First-principles data

Task: estimate the PBEsol ΔSCF on r2SCAN+rVV10 geometries result for an N atom (in C8H25HfN4; bonded to 2 C and Hf) of reacted Hf(NMe2)4 (turned into C8H25HfN4 (with H from the slab, on O)) on 4H-SiC(0001), with one OH on each top Si atom (coverage 1.02 per nm²) (remark: not checked against measurements; an idealized termination; other products may be lower).
Answer: N 1s binding energy minus that of N bonded to 2 C and one Hf in Hf(NMe2)4 gas -0.66 eV

Q: What does HSE06 ΔSCF on r2SCAN geometries give for a defect pair of a H interstitial defect and a B-on-Si substitution in sinoite (disilicon dinitride oxide) (charge 0, atom: N with 1 B at 1.49 Å and 2 Si at 1.74 to 1.75 Å, 1.5 Å from the defect) (remark: such values missed their lab check)?
A: The N 1s core-level shift relative to the perfect crystal is 0.13 eV.

Q: What does PBEsol ΔSCF on r2SCAN+rVV10 geometries give for an N atom (in C6H18HfN3; bonded to 2 C and Hf, and to Al of the surface; one of 2 alike) of the adsorbed product of the step Hf(NMe2)4 → Hf(NMe2)3* + NMe2* on bare AlN(10-10) surface (adsorbate coverage of 1.08 per nm²) (remark: not checked against measurements; the product may have lower forms)?
A: The N 1s binding energy minus that of N bonded to 2 C and one Hf in Hf(NMe2)4 gas is 0.66 eV.

Task: estimate the r2SCAN ΔSCF on HSE06 geometries result for an N atom (bonded to 3 Si at 1.73 to 1.80 Å; 1.8 Å from the defect's centre; 1.7 Å into the amorphous Si3N4 from the interface at the N face (000-1) of Al0.25Ga0.75N) at a Si dangling bond (backed by three N) (charge +1; 0.6 Å into the amorphous Si3N4 from the interface at the N face (000-1) of Al0.25Ga0.75N) in a stack of Si3N4 on the polar faces of Al0.25Ga0.75N (remark: atoms' shifts narrowly missed their lab check; one small model of the interface; includes this model's interface dipole).
Answer: N 1s CLS vs. the mean BE in the defect-free Al0.25Ga0.75N interior 1.13 eV